{"formula": "LaAgO2", "sg": "P2/c", "case": "wavelength: 193", "xc": "HSE06", "refractive index at 193 nm on HSE06's bands": 2.04, "birefringence at 193 nm on HSE06's bands": 0.371}